DFT results

crystal & symmetry & case & method & remark & result \\
\hline
aqueous Si(OSiH₃)F₂-OSiH₃ + OH⁻ reaction (Si–O cleavage, SiO₂ cluster model) & - & no additional explicit H2O molecules, 1 mol/L etchant, associative route & PBE0-D3(BJ)/SMD//B3LYP-D4 & this method missed its lab check; with so few waters the barrier may be far off & Gibbs energy barrier at 25 °C (largest rise from the reactants or any minimum reached first) 67.6 kJ/mol; log10 of the Eyring rate per bond in s⁻¹ (25 °C, 1 mol/L of etchant) 1.0 \\
amorphous Ga-Zn mixed oxide with a molar Ga-to-Zn ratio of 2:1 & - & O atom (bonded to 3 Ga; 3.58 Å from the defect) at interstitial H (charge -1; as a hydroxyl; nearest metals Ga at 2.4 Å, Zn at 2.5 Å, Zn at 2.7 Å, Ga at 3.2 Å and Ga at 3.2 Å) & LAK on r²SCAN geometries & such values missed their lab check; a learned potential made the glass; metals trap two of the electrons & quadrupole coupling C_Q of ¹⁷O 5.66 MHz \\
a shorted capacitor of tetragonal (P4mm) BaTiO3 (001) on SrO-ended SrRuO3(001) and under TiN(001) & - & 17 cation planes thick, ending in TiO2, cubic perovskite SrRuO3 and rock-salt TiN strained to fit the film, abrupt single-domain model, polarized away from the top interface & r²SCAN+rVV10 & not checked against measurements & mean out-of-plane polar cation-anion offset in the bulk 0.14 Å \\
o-hafnia & Pca2₁ & defect pair of a Sr atom occupying a Hf lattice site and a C atom occupying an O lattice site, charge -1, at a 3-fold site of O, C1 symmetry, local vibrational mode: the 2nd highest of 2, an asymmetric Hf-C-Hf stretch & PBEsol at r²SCAN's lattice & its lab check passed, but had no case like this; may lie within the host's longitudinal optical band & harmonic wavenumber 778 cm-1 \\
a Ge dangling bond (backed by three Si) with added OH near the interface of SiO2 on relaxed Si0.75Ge0.25(001) & - & 0.6 Å into the Si0.75Ge0.25 from interface 2 & r2SCAN & one site in one model; the site was built around H, so may be tight; a lower structure may be missing; the passivant doesn't stay bonded at the defect; the defect moves or rebonds away from this site; its rebonding leaves an atom further out short of a bond; its depth differs with its charge; not checked against measurements & binding energy (positive if bound) relative to a free OH radical (charge -1 before and after) 2.42 eV \\
HZO & Pc & defect pair of a Si atom occupying a Hf lattice site and a F atom occupying an O lattice site, polar orthorhombic phase, Hf and Zr in alternate (001) planes, charge 0, spin 1/2, on the O site with 2 Hf and 1 Zr at a mean 2.11 Å, about C1 symmetry, nucleus: Zr with 7 O at 2.10 to 2.29 Å, 3.3 Å from the atom with the most spin & r²SCAN on HSE06 geometries & this charge is never the stable one & quadrupole coupling eQVzz/h of ⁹¹Zr 18.6 MHz; net spin on the atom (in its Voronoi cell) 0.009 electrons \\
amorphous indium gallium zinc oxide with an atomic ratio of In:Ga:Zn = 1:3:6 & - & O atom (neighbours Ga at 1.86 Å (which has 4 O), Ga at 1.89 Å (4 O), In at 2.17 Å (7 O); 3.36 Å from the defect) at an O vacancy (charge +2; the missing O was bonded to 1 Ga and 2 Zn; nearest metals Zn at 2.3 Å, Zn at 2.4 Å, Zn at 2.9 Å, Ga at 3.0 Å and Ga at 3.1 Å) & r2SCAN & not checked against measurements; a learned potential made the glass; includes a lasting rearrangement of the glass; without the cell's charged background, about 0.2 eV higher per unit of positive charge; with the core hole its sign may differ & initial-state O 1s binding-energy shift (relative to its element's mean in the defect-free film) 0.56 eV; initial-state O 1s binding-energy shift (relative to the same atom without the defect) 0.90 eV \\
substitutional Ir at a site 4.4 Å below the Ru(101̄1) surface & - & - & BEEF-vdW on rescaled rev-vdW-DF2 geometries & the same calculation in rev-vdW-DF2 missed its lab check on pure metals & substitution energy (Ir taken from solid Ir, Ru returned to solid Ru) -0.21 eV \\
homogeneous gas-phase abstraction Ru(C4H6)(C6H5C2H5) + O → Ru(cyclo[C(CH₂CH₂)CHCHCHCHCH])(CH₂CHCHCH₂) + OH & - & PhEt: ethylbenzene & ωB97X-D3(BJ) & - & reaction entropy at 298 K and 1 bar 27.6 J/(mol K); zero-point contribution to the reaction enthalpy -17.0 kJ/mol \\
amorphous indium gallium zinc oxide with an atomic ratio of In:Ga:Zn = 1:2:1 & - & O atom (bonded to 1 In, 1 Ga and 1 Zn; to 1 In, 2 Ga and 1 Zn without the defect; 3.26 Å from the defect) at an O vacancy holding one H (charge -1; as H on metal; the missing O was bonded to 1 In, 1 Ga and 1 Zn; nearest metals Zn at 1.7 Å, Ga at 1.9 Å, In at 2.6 Å, Ga at 3.0 Å and Ga at 3.4 Å) & r2SCAN & such values missed their lab check; a learned potential made the glass; it may ionize in a larger cell; metals trap two of the electrons, and in HSE06 such forms are almost never as stable as charge +1 & quadrupole coupling C_Q of ¹⁷O 4.93 MHz; field-gradient asymmetry η 0.78 \\
HfO₂ in the polar orthorhombic Pca2_1 structure with Ca replacing 3.12% of the cations and O vacancies on 1.56% (compensating) and 3.12% (uncompensated) of the O sites & - & stress-free, single Hf₃₁CaO₆₁ special quasirandom structure, lowest-barrier path found without constraints for polarization reversal in 32 formula units & r²SCAN+rVV10 & not checked against measurements; may be too high; the saddle is unconfirmed; may be too low; its saddle is one of uniform reversal; a path that begins at a vacancy wasn't tried & switching barrier 55.6 meV per formula unit \\
(Be, Sn) co-doped layered hexagonal GaN with 8.33% Be and 8.33% Sn on the cation sites, layers held flat & - & cell and ions relaxed to zero stress, single Ga₄₀Be₄Sn₄N₄₈ SQS cell & r²SCAN+rVV10 & - & volume per cation site 22.43 Å³; c/a ratio 1.462 \\
a-InGaZnO₄ at a low density of 5.24 g/cm³ & - & O atom (bonded to 1 In and 2 Ga; to 1 In, 1 Ga and 1 Zn without the defect; 2.75 Å from the defect) at an O vacancy with one H 2.5 Å away (charge -1; as H on metal; the missing O was bonded to 1 In and 2 Zn; the metals nearest to the vacant site are Zn at 1.2 Å, In at 1.9 Å, Zn at 2.8 Å, Ga at 3.1 Å and Ga at 3.4 Å) & HSE06 on r²SCAN geometries & such values missed their lab check; a learned potential made the glass; metals trap two of the electrons, and in HSE06 such forms are almost never as stable as charge +1 & quadrupole coupling C_Q of ¹⁷O 4.08 MHz \\
diamond-cubic Ge & Fd-3m & In on Ge's site next to S on Ge's site, at the measured lattice, charge +1 & r2SCAN & - & Bader charge of Ge (mean over 3 atoms 3.1 Å from the defect's centre) 0.23 e; Bader charge of Ge (mean over 3 atoms 3.2 Å from the defect's centre) -0.13 e; Bader charge of Ge (mean over 5 atoms 4.2 Å from the defect's centre) 0.00 e; Bader charge of Ge (mean over 3 atoms 5.0 Å from the defect's centre) 0.00 e; Bader charge of Ge (mean over 3 atoms 5.1 Å from the defect's centre) 0.01 e \\
a regular Si-Si bond with added Cl near the interface of SiO2 on Si(001) (model 3) & - & 1.6 Å into the Si from interface 1 & TASK & one site in one model; shallow levels aren't counted; the passivant doesn't stay bonded at the defect; the defect moves or rebonds away from this site; its depth differs with its charge & stable charge with the Fermi level at the VBM of Si 0.00 e; stable charge with the Fermi level at the CBM of Si -1 e \\
MgSiO₃ glass & - & reaction Mg-O + NH3 → Mg-NH2 + H-O of one molecule with one Mg-O bond, single 1.97 Å bond chosen for a low TS, attacked Mg in MgO_4 coordination, leaving O in OSi_1Mg_2 coordination with angles of 91° and 141° to the bond, in the product & r²SCAN+rVV10 & a learned potential made the glass; other bonds change too; the attacked bond doesn't fully break & distance from the attacked Mg to the leaving O 2.08 Å; distance from the attacked Mg to the molecule's N 1.99 Å; distance from the molecule's N to the transferred H 4.03 Å; distance from the leaving O to the transferred H 0.97 Å \\
Ge_i in amorphous WSi₂ & - & largest-void insertion with ionic relaxation, mean of the per-site values & RPBE on r²SCAN geometries & the same calculation in r2SCAN missed its lab check; a learned potential made the glass; other atoms move most in some hops; single hops understate the barrier to diffusion & barrier of the easiest single hop 0.77 eV; solution energy at the easiest hop's saddle (against bulk Ge) 1.88 eV \\
perovskite SrHfO₃ with 1 Zn and 2 Ta both substituting for Hf per 8 formula units & - & most stable of the configurations tested, unstressed P1̄ structure & r²SCAN+rVV10 & not checked against measurements & mean bond length of Hf 2.074 Å; shortest bond of Hf 2.042 Å; effective coordination number of Hf 6; largest displacement of Hf from its ideal site 0.00 Å; largest displacement of O from its ideal site 0.47 Å \\
uncovered W(110) surface & - & reaction Si2H6 → SiH3* + SiH3* (dissociative adsorption), surface cell area 1.13 nm² & RPBE//r²SCAN+rVV10 & not checked against measurements & reaction energy (from the separated reactants to the product) -3.90 eV \\
interstitial O near the interface of SiO2 on 4H-SiC(11-20) & - & 0.0 Å into the amorphous SiO2 from interface 1, bonded to 3 Si at charge +2, bonded to 2 Si at charge -2 & HSE06 & one site in one model; a metastable level; the defect moves or rebonds away from this site; this method missed its lab check & transition level above valence band of 4H-SiC (-1/-2) 1.93 eV; transition level below conduction band of 4H-SiC (-1/-2) 1.21 eV; transition level above valence band of amorphous SiO2 (-1/-2) 4.34 eV; transition level below conduction band of amorphous SiO2 (-1/-2) 3.13 eV \\
amorphous In-Ga oxide (In:Ga = 3:1) & - & In atom (bonded to 6 O; 3.58 Å from the defect) at an O vacancy holding one H (charge -1; as H on metal; the missing O was bonded to 3 In and 1 Ga; nearest metals Ga at 1.7 Å, In at 1.9 Å, In at 2.4 Å, In at 2.5 Å and In at 3.6 Å) & LAK on r²SCAN geometries & such values missed their lab check, which had only other elements; a learned potential made the glass; it may ionize in a larger cell; metals trap two of the electrons, and in HSE06 such forms are almost never as stable as charge +1 & quadrupole coupling C_Q of ¹¹⁵In -144 MHz \\
PtSe2 & P-3m1 & cleavage on the (0001) plane, 1T polytype, cut between atomic planes 2.70 Å apart, with Se outermost on both sides & rev-vdW-DF2 on rescaled r²SCAN+rVV10 geometries & not checked against measurements & relaxed work of separation (both faces together, in the 1×1 cell) 0.362 J/m²; rigid work of separation (both faces together, unrelaxed) 0.369 J/m²; peak traction (in rigid separation, estimated at r2SCAN+rVV10's peak opening) 1.48 GPa \\
silicon & - & defect pair of an interstitial O atom and a Te substitutional, charge +1, spin 1/2, about Cs symmetry, nucleus: Si with 4 Si at 2.35 to 2.36 Å, 5.75 Å from the atom with the most spin, mean of 2 alike, the lower in isotropic coupling's size of 2 such & r²SCAN on HSE06 geometries & probably depends on the cell's size & net spin on the atom (in its Voronoi cell) 0.009 electrons \\
amorphous In-Ga oxide (In:Ga = 1:2) & - & O atom (bonded to 1 In and 2 Ga; 3.50 Å from the defect) at interstitial H (charge +1; as a hydroxyl; nearest metals Ga at 2.3 Å, Ga at 2.4 Å, In at 2.5 Å, Ga at 3.0 Å and In at 3.0 Å) & HSE06 on r²SCAN geometries & such values missed their lab check; a learned potential made the glass & quadrupole coupling C_Q of ¹⁷O 5.59 MHz \\
interstitial H in amorphous In2O3 (in cells of 150 atoms) & - & mean over samples, EF = Ec, versus ½H₂ & HSE06 (relaxed in HSE06) & a learned potential made the glass; not checked against measurements & formation energy at the most stable site (charge +1) -1.69 eV; formation energy at the most stable site (charge -1, counting only the hydride at -1) 1.26 eV \\
homogeneous gas reaction in which WH₃Cl₂ and AlH₃ swap ligands to yield WH₄Cl and AlH₂Cl & - & - & PW6B95-D3(BJ)//ωB97X-D3(BJ) & not checked against measurements; strong spin-orbit coupling is left out & reaction enthalpy at 298 K -7.7 kJ/mol \\
InGaZnO4 (R3m) with As on 11.1% of the In sites (1.4×10²¹ cm⁻³) & - & crystal with Ga and Zn in separate layers, periodic array of neutral dopants, at the undoped r2SCAN lattice, site symmetry m, no spin-orbit coupling & HSE06 on r²SCAN geometries & not checked against measurements & calculated band gap of the undoped host 2.995 eV \\
3C-SiC & F-43m & Ga on Si's site, 3C polytype, charge 0, spin 1/2, about C3v symmetry, nucleus: Si with 4 C at 1.87 to 1.89 Å, 4.9 Å from the atom with the most spin, mean of 3 alike & HSE06 & the isotropic part lacks core polarization & isotropic ²⁹Si hyperfine coupling a 3.49 MHz; axial ²⁹Si hyperfine coupling b (A∥ = a + 2b) -2.04 MHz \\
zinc-blende InP & F-43m & Ni on In's site, charge -1, 2 unpaired electrons, no free-carrier scattering, 1e20 defects/cm³ & r²SCAN + T-matrix and Boltzmann transport & this method missed its lab check on dopants that give free carriers; the defect's scattering is probably a little low; leaves out scattering by the defect's spin or reorientation & mean phonon-defect scattering rate (0.5 THz) 0.49 ns⁻¹; mean phonon-defect scattering rate (1 THz) 26 ns⁻¹; mean phonon-defect scattering rate (1.5 THz) 82 ns⁻¹; mean phonon-defect scattering rate (2 THz) 47 ns⁻¹; mean phonon-defect scattering rate (3 THz) 73 ns⁻¹ \\
heterostructure of Al₂O₃ on 4H-SiC with (0001) substrate orientation & - & interstitial H (charge -1; 2.8 Å into the amorphous Al2O3 from the interface at the Si face (0001) of 4H-SiC; nearest its centre are H at 0.0 Å, Al at 1.8 Å and Al at 1.8 Å) in a stack & PBEsol on HSE06 geometries & atoms' shifts narrowly missed their lab check; one small model of the interface; includes a wider rearrangement of the stack; atoms move off their sites & initial-state Al 2p binding-energy shift caused by the defect (one atom 1.8 Å from the defect's centre, the lower in value of 2 sorts there) -0.95 eV; initial-state Al 2p binding-energy shift caused by the defect (one atom 1.8 Å from the defect's centre, the higher in value of 2 sorts there) -0.63 eV; initial-state O 1s binding-energy shift caused by the defect (one atom 2.2 Å from the defect's centre) -0.72 eV; initial-state O 1s binding-energy shift caused by the defect (one atom 2.3 Å from the defect's centre) -1.18 eV; initial-state O 1s binding-energy shift caused by the defect (one atom 2.4 Å from the defect's centre) -0.82 eV; initial-state O 1s binding-energy shift caused by the defect (one atom 2.6 Å from the defect's centre, the lower in value of 2 sorts there) -1.43 eV \\
reactant complex of the gas-phase silylation Co(acac)2 + SiHCl3 → Co(SiCl3)(acac) + Hacac & - & quartet; Hacac: acetylacetone (enol), acac: acetylacetonate & ωB97X-D3(BJ) & - & Co-O distance (bond that the reaction breaks) 1.95 Å; Co-O Mayer bond order (bond that the reaction breaks) 0.95; H-Si distance (bond that the reaction breaks) 1.46 Å; H-Si Mayer bond order (bond that the reaction breaks) 0.94; Co-Si distance (bond that the reaction forms) 3.77 Å; Co-Si Mayer bond order (bond that the reaction forms) 0.00 \\
amorphous In-Ga mixed oxide with a molar In-to-Ga ratio of 1:5 & - & O atom (neighbours Ga at 1.83 Å (which has 4 O), Ga at 1.86 Å (4 O), Ga at 1.93 Å (4 O); 2.45 Å from the defect) at interstitial H (charge -1; as H on metal; nearest metals Ga at 1.7 Å, Ga at 1.8 Å, Ga at 2.7 Å, Ga at 3.2 Å and Ga at 3.2 Å) & HSE06 ΔSCF on r²SCAN geometries & not checked against measurements; a learned potential made the glass; usually not the lowest form at this charge; without the cell's charged background, about 0.2 eV higher per unit of positive charge & core-level O 1s binding-energy shift (relative to its element's mean in the defect-free film) 0.13 eV \\